Computed values

crystal & system & method & result \\
\hline
gaseous BHI & name: hydridoiodoboron & ωB97M-V//ωB97X-D3(BJ) & B 2p component of the MO emptied upon vertical ionization 48 %; I 5p component of the MO emptied upon vertical ionization 23 %; B 2s component of the MO emptied upon vertical ionization 17 %; fraction of the vertically ionized orbital outside the occupied free-atom shells 9 %; r$_{rms}$ of the orbital vacated on vertical ionisation 1.7 Å \\
gaseous BHBr & name: bromohydridoboron & ωB97M-V//ωB97X-D3(BJ) & B 2p component of the MO emptied upon vertical ionization 48 %; Br 4p component of the MO emptied upon vertical ionization 19 %; B 2s component of the MO emptied upon vertical ionization 19 %; H 1s component of the MO emptied upon vertical ionization 4 %; fraction of the vertically ionized orbital outside the occupied free-atom shells 9 %; r$_{rms}$ of the orbital vacated on vertical ionisation 1.6 Å \\
gaseous BH2(SiMe3) & name: (trimethylsilyl)borane & ωB97M-V//ωB97X-D3(BJ) & B 2p component of the MO emptied upon vertical ionization 34 %; Si 3p component of the MO emptied upon vertical ionization 24 %; C 2p component of the MO emptied upon vertical ionization 18 %; H 1s component of the MO emptied upon vertical ionization 14 %; fraction of the vertically ionized orbital outside the occupied free-atom shells 5 %; r$_{rms}$ of the orbital vacated on vertical ionisation 1.9 Å \\
gaseous BF(NH2) & name: amidofluoroboron & ωB97M-V//ωB97X-D3(BJ) & B 2p component of the MO emptied upon vertical ionization 37 %; B 2s component of the MO emptied upon vertical ionization 35 %; F 2p component of the MO emptied upon vertical ionization 9 %; H 1s component of the MO emptied upon vertical ionization 6 %; fraction of the vertically ionized orbital outside the occupied free-atom shells 9 %; r$_{rms}$ of the orbital vacated on vertical ionisation 1.4 Å \\
gaseous BEt & name: ethylboron & ωB97M-V//ωB97X-D3(BJ) & B 2p component of the MO emptied upon vertical ionization 40 %; B 2s component of the MO emptied upon vertical ionization 38 %; C 2p component of the MO emptied upon vertical ionization 11 %; H 1s component of the MO emptied upon vertical ionization 4 %; fraction of the vertically ionized orbital outside the occupied free-atom shells 5 %; r$_{rms}$ of the orbital vacated on vertical ionisation 1.4 Å \\